DFT results

We ran scalar-relativistic r²SCAN on a pair of neutral He and Sn atoms in vacuum (best candidate found for the electronic ground state) and found that its HOMO energy at 2.4 Å is -4.37 eV and its HOMO energy at 2.6 Å is -4.38 eV.

When a near-interface Si dangling bond with three O neighbours in SiO<sub>2</sub> on the polar 4H-SiC surfaces (4.6 Å into the amorphous SiO2 from interface 1, the Si face, (0001), of 4H-SiC against SiO2, total charge 0, reaction: Si-Cl + H2O → Si-OH + HCl) is calculated with RPBE (remark: one path at one site in one model; an end point may not be fully relaxed; a higher saddle may be missing; not checked against measurements), the forward barrier height is 1.10 eV.

We ran transition-state theory on r²SCAN+rVV10 (no better than guessing on published processes) on the initial uptake of TaCl5 after the inhibitor (dimethylamino)trimethylsilane (100 Pa; a layer with a one-molecule gap in each cell wherever it stays) on clean W(110) vs. a-Si<sub>3</sub>N<sub>4</sub>, σ(NH<sub>2</sub>) = 4.3 nm⁻², σ(NH) = 4.3 nm⁻² (P<sub>prec</sub> = 10 Pa) (remark: this method missed its lab check on sticking probabilities; first steps on ideal surfaces, not a film's selectivity; one patch of a glass that a learned potential made; the slab has a lower form; this approach missed its lab check on selectivity; uptake on W(110) may be too high) and found that its log10 of the uptake rate ratio of W(110) to Si<sub>3</sub>N<sub>4</sub> at 250 °C is 0.0, its log10 of the uptake rate ratio of W(110) to Si<sub>3</sub>N<sub>4</sub> at 400 °C is 0.0 and its log10 of the uptake rate ratio of W(110) to Si<sub>3</sub>N<sub>4</sub> at 550 °C is 0.1.

When few-layer MoSe<sub>2</sub> (4 layers, stacking order AbA CaC AbA BaB) (stacking order: bottom → top, anions: uppercase) is calculated with rev-vdW-DF2 with spin-orbit coupling (remark: not checked against measurements), the projected weight of the lowest-energy conduction band state on layer 1 from the bottom is 14 %, the projected weight of the lowest-energy conduction band state on layer 2 from the bottom is 42 %, the projected weight of the lowest-energy conduction band state on layer 3 from the bottom is 32 % and the projected weight of the lowest-energy conduction band state on layer 4 from the bottom is 12 %.

When the reaction [C4H12NSi]* + Mo(cht)(CO)3 → [C4H12NSi]Mo(cht)(CO)2* + CO (Mo(cht)(CO)3 = tricarbonyl(cycloheptatriene)molybdenum) at a full inhibitor layer of bis(dimethylamino)dimethylsilane (bound by SiMe2(NMe2)2 + H* → SiC4H12N* + C2H7N; 1.8 per nm²), less one molecule per cell, on amorphous Al2O3 with 7.2 OH per nm² (1.11 nm² cell, gas at 10 Pa) is calculated with transition-state theory on ωB97M-V//r²SCAN+rVV10 (remark: not checked against measurements; from a constrained structure, not a true saddle; one patch of a glass that a learned potential made; the constraint may raise the top; the slab has a lower form; with estimated vibrations), the log10(r<sub>net</sub> / s⁻¹) per site at 150 °C, competing reactions neglected is -8.8, the log10(r<sub>net</sub> / s⁻¹) per site at 250 °C, competing reactions neglected is -7.6 and the log10(r<sub>net</sub> / s⁻¹) per site at 350 °C, competing reactions neglected is -6.7.

We ran r²SCAN-D4//ωB97X-D3(BJ) on the electron-attachment-induced fragmentation of vapor-phase XeF<sub>3</sub> into XeF<sub>2</sub>⁻ and neutral F (remark: not checked against measurements) and found that its thermodynamic energy threshold E<sub>thr</sub> at 0 K is -2.29 eV.

We ran RPBE//rev-vdW-DF2 on Rh(acac)(cod) adsorbed on Rh(211) (acac: acetylacetonate, cod: 1,5-cyclooctadiene) (remark: the same calculation in rev-vdW-DF2 missed its lab check) and found that its E<sub>ads</sub> (negative if bound) is 0.10 eV and its reaction energy to form it from solid rhodium and gaseous CH<sub>4</sub>, H<sub>2</sub>O and H<sub>2</sub> is 15.76 eV.

When the second transition state in the aqueous cleavage of the Si-N bond of Si(NH2)2F-NHSiH3 (a cluster model of silicon nitride) by water (helped by ethylenediamine) (3 further explicit waters, etchant at 1 mol/L, associative path; at this point: H transfer) is calculated with B3LYP-D4/C-PCM, the Si(central)–N(leaving) bond length is 1.744 Å and the imaginary frequency magnitude is 252 cm⁻¹.